Computed values

| formula | case | functional | result |
|---|---|---|---|
| product complex of the gas-phase protolysis MoCp(CO)2(NO) + HI → MoI(CO)2(NO) + CpH | in the singlet electronic state | ωB97X-D3(BJ) | molar entropy at 298 K and 1 bar referenced to the isolated reactants -151.2 J/(mol K); net charge of the first reactant fragment from Hirshfeld population analysis 0.26 e |
| the product complex of the gas-phase ligand exchange SiBr4 + AlH3 → SiHBr3 + AlH2Br | singlet | ωB97X-D3(BJ) | molar entropy at 298 K and 1 bar referenced to the isolated reactants -120.3 J/(mol K); length of the additional Br-Al bond between the two reactants 2.66 Å; Br-Al Mayer bond order (extra bond between the reactants) 0.35; net charge of the first reactant fragment from Hirshfeld population analysis 0.04 e |
| the reactant complex of the gas-phase ligand exchange MoBr4 + AlH(CH3)2 → MoHBr3 + Al(CH3)2Br | triplet | ωB97X-D3(BJ) | molar entropy at 298 K and 1 bar referenced to the isolated reactants -179.6 J/(mol K); length of the additional Mo-Al bond between the two reactants 2.99 Å; Mo-Al Mayer bond order (extra bond between the reactants) 0.13; length of the additional Mo-C bond between the two reactants 2.43 Å; Mo-C Mayer bond order (extra bond between the reactants) 0.49; net charge of the first reactant fragment from Hirshfeld population analysis 0.10 e |
| an intermediate of the gas-phase silylation Mo(CH2CHCH2)Cp(CO)2 + Si2H6 → Mo(SiH3)Cp(CO)2 + SiH3CH2CHCH2 | singlet, whose only reacting bonds are the old Mo-C and the new Mo-Si, off the path | ωB97X-D3(BJ) | molar entropy at 298 K and 1 bar referenced to the isolated reactants -176.1 J/(mol K); length of the additional Mo-Si bond between the two reactants 2.58 Å; Mo-Si Mayer bond order (extra bond between the reactants) 0.73; length of the additional C-Si bond between the two reactants 2.95 Å; C-Si Mayer bond order (extra bond between the reactants) 0.13; net charge of the first reactant fragment from Hirshfeld population analysis 0.23 e |